Simulation summary

[PBEsol on HSE06 geometries] monoclinic ZrO2 in P21/c, Mg on Zr's site, charge -1, spin 1/2, about C1 symmetry, nucleus: Zr with 7 O at 2.05 to 2.25 Å, 2.25 Å from the atom with the most spin (remark: this charge is never the stable one): quadrupole interaction constant eQV_zz/h for zirconium-91 = -26.7 MHz, Voronoi spin population of the atom = -0.012 electrons